First-principles data

At the AFQMC on the volume (with the RPA's size correction) level, FrK2As (Fm-3m) shows a V_0 (AFQMC) of 35.81 Å³/atom, a relative AFQMC correction to the equilibrium volume of -2.5 % and a B_0 (AFQMC) of 18 GPa.

According to DFT (r2SCAN), Na3Mn2P3 (P21/c, monoclinic) has a net magnetic moment μ of 0.0 μ_B/atom.

At the DFT (r2SCAN) level, MoMnC (Fdd2, orthorhombic) shows an atomic volume of 12 Å³/atom.

According to r2SCAN+rVV10, Mo5O14Cl2 (Cm, monoclinic) has a mass per unit volume of 4.18 g/cc, an energy relative to competing phases of 31 meV/atom and a cohesive energy (E_coh) of 5.41 eV/atom.